First-principles data

compound & symmetry & system & theory & ΔE$_{sub}$ [eV] \\
\hline
Sc$_2$GaAlN$_4$ & P2/m & $\mathrm{Cd_{Al}}$, 1 out of 4 & PET-MAD-S 1.6 (machine-learned potential) & 5.11 \\